Computed values

[LAK on r2SCAN geometries] reduced-density amorphous InGaZnO4 (ρ = 4.75 g cm⁻³), O atom (bonded to 1 In and 2 Ga; 3.08 Å from the defect) at an O vacancy (charge 0; the missing O was bonded to 1 Ga and 2 Zn; nearest metals Ga at 1.5 Å, Zn at 1.7 Å, Zn at 2.8 Å, In at 3.1 Å and Ga at 3.6 Å) (remark: such values missed their lab check; a learned potential made the glass; the sign means little, as η is near 1): quadrupole coupling C_Q of ¹⁷O = 3.58 MHz
[r2SCAN+rVV10] amorphous SiO2 with 4.1 OH per 100 Å² of surface, H2O adsorbed on a full inhibitor layer of trimethoxy(propyl)silane (bound by Si(nPr)(OMe)3 + H* → SiC5H13O2* + CH4O; 2.8 per nm²), 1.45 nm² cell (remark: one patch of a glass that a learned potential made; the slab has a lower form): change in the cell's dipole moment on adsorption (positive if its positive end points outward) = -0.06 e Å, zero-point correction to the adsorption energy = 0.10 eV, harmonic entropy of adsorption (250 °C, 1 bar) = -141 J/(mol K)